[r²SCAN] monoclinic BaPdTl (space group #12): volume = 28.8 Å³ per atom
[VASP (PBE, rigid bands)] H|Ge1Si1|Br at +1% strain with 5×10¹² electrons per cm²: band gap change due to the Stark effect = 6 meV
[r2SCAN+U] NaNi2MnO6 (space group R3): volume = 9.7 Å³ per atom
[VASP (HSE06 on PBE+U geometries)] calcium–phosphorus complex in 8 nm thick Al2Ga18In16N36: defect level position above Ev = 0.8419 eV, electron capture barrier height = 0.224 eV, log10 of the SRH recombination lifetime = -6.88 s, log10 internal QE at 10 A/cm^2 drive = 1.74 %
[our DFT code (PBEsol)] HfO2: monoclinic HfO2 with 1 Ag, 1 F and 1 H added, in charge state +2, structure 614fd1: E_rel (start = 0) = -0.20 eV
[r2SCAN+rVV10] orthorhombic SrLa2Rh3Si3 (space group #59): signed distance to the hull of all other phases (positive above) = 48 meV per atom, N(EF) = 0.37 per eV per atom
[r2SCAN+rVV10] inverse perovskite Ba3PbO (space group #221), (100) surface: surface energy σ = 0.74 J/m2
[r2SCAN+rVV10] monoclinic NaLaSiSe4 (space group #4): magnetic moment = 0.00 μB/atom
[HSE] tetragonal Rb2PdBr4 (space group #123): theoretical direct gap Eg^dir = 2.67 eV
[r²SCAN] hexagonal Li2Er8H8S9 (space group #194) (remark: 4f moments left out): magnetic moment = 0.00 μB/atom
[GGA-PBE] cubic BaPd (space group #221): E_f = -0.49 eV per atom
[DD-r2SCANH with spin-orbit coupling] monoclinic Na2SnO2 (space group #12): DD-r²SCANH direct–fundamental gap difference Eg,dir − Eg = 0.55 eV